According to r2SCAN+rVV10, C15H10N4 (P-1) has a stiffness matrix element C24 of -2.3 GPa, a stiffness matrix element C25 of -0.5 GPa, a stiffness matrix element C26 of 1.6 GPa, a stiffness matrix element C34 of 5.5 GPa, a stiffness matrix element C35 of 1.7 GPa and a stiffness matrix element C36 of 1.5 GPa. According to r2SCAN, Ag2InBS4 (I-4) has a stiffness matrix element C16 of 0.5 GPa. According to r2SCAN+rVV10, Bi2GeS4 (Pnma) has a stiffness matrix element C44 of 24.8 GPa, a stiffness matrix element C55 of 14.7 GPa and a stiffness matrix element C66 of 12.4 GPa. According to r2SCAN, Ti3ZnGa2 (P4/mmm) has a stiffness matrix element C11 of 221 GPa, a stiffness matrix element C12 of 53.5 GPa, a stiffness matrix element C13 of 92.9 GPa, a stiffness matrix element C33 of 176 GPa, a stiffness matrix element C44 of 112 GPa and a stiffness matrix element C66 of 47.8 GPa.